DFT results

Zn2SnO4 (P4122) with Mo on 3.12% of the Zn sites (7.7×10²⁰ cm⁻³), periodic array of neutral dopants, site beside 6 O, at the undoped r2SCAN lattice, no spin-orbit coupling
functional: LAK on r²SCAN geometries
remark: not checked against measurements
theoretical mean energy of the majority-spin Mo d level in the gap (above the valence band edge): 1.61 eV
theoretical bottom of the majority-spin Mo d level in the gap (above the valence band edge): 1.43 eV
theoretical top of the majority-spin Mo d level in the gap (above the valence band edge): 1.75 eV
filling of the majority-spin Mo d level in the gap: 100 %
share on Mo of the majority-spin Mo d level in the gap: 78 %